## BaMoSbO$_{6}$ (#163)
r2SCAN results
density: 5.316 g/cm³
mean distance to the nearest neighbour: 2.053 Å
lattice constant a: 5.378 Å
lattice constant c: 11.25 Å
mean distance from the Sb site to its 6 nearest neighbours: 2.014 Å

## Cd$_{3}$MnS$_{3}$Se (#38), +1% (001) biaxial strain
PBEsol+DMFT results
computed band gap: 1.73 eV

## Sc$_{4}$CoAu$_{2}$Ga (#166)
PBEsol results
formation energy: -0.64 eV/atom

## TiZrS$_{2}$Se$_{2}$ (#12)
rev-vdW-DF2 results
formation energy: -1.39 eV/atom

## KZrS$_{2}$ (#166)
PET-OMAD-S (machine-learned potential) results
bulk modulus: 61 GPa

## Ta2WVS8 (No. 156)
SevenNet-0 (machine-learned potential) results
remark: doubtful: it includes the strain energy of another functional's geometry
formation energy: -0.94 eV/atom

## Y$_{2}$MnNi$_{4}$Sb$_{3}$ (#115)
PBEsol results
remark: without LO-TO splitting
highest zone-center phonon: 278 cm-1

## Cd$_{3}$Zn (#225)
PBEsol results
remark: doubtful: the cell is unstable against strain in DFT
elastic constant C11: 36.27 GPa
elastic constant C12: 68.27 GPa
elastic constant C44: -6.39 GPa

## LaNb$_{2}$Si$_{2}$C (#123)
PBEsol results
formation energy: -0.66 eV/atom

## BaPdBi$_{2}$ (#63), with the lattice vectors of BaPdSb$_{2}$
TM results
density of states within about 0.2 eV of the Fermi level: 0.297 states/eV per atom

## LiO$_{2}$I (#138)
rev-vdW-DF2 results
bulk modulus: 42 GPa

## Mg2Cd3S5 (I-4m2)
CHGNet 0.3.0 (machine-learned potential) results
shear modulus (Hill average): 11.85 GPa
Young's modulus (Hill average): 32.93 GPa
elastic constant C11: 56.79 GPa
elastic constant C12: 42.69 GPa
elastic constant C13: 47.33 GPa
elastic constant C33: 62.13 GPa